Computed values

At the r2SCAN ΔSCF on r2SCAN+rVV10 geometries level, a surface Rh atom (bonded to 9 Rh, and to Cl of the adsorbate; level with the adsorbate-free surface's top heavy atom; one of 2 alike) beside reacted AlCl3 (split into AlCl2 (on Rh) and Cl (on Rh)) on bare Rh(111) (coverage 1.01 per nm²) (remark: its lab check passed, but had no case like this; other products may be lower) shows a BE(Rh 3d5/2) relative to the Fermi edge with single-line experimental calibration of 306.89 eV, a Rh 3d5/2 BE shift from the substrate signal of -0.33 eV, a Rh 3d5/2 XPS shift due to initial-state effects, measured from the substrate's own peak of -0.38 eV and a core-hole screening contribution to the Rh 3d5/2 BE shift relative to the substrate signal of 0.05 eV.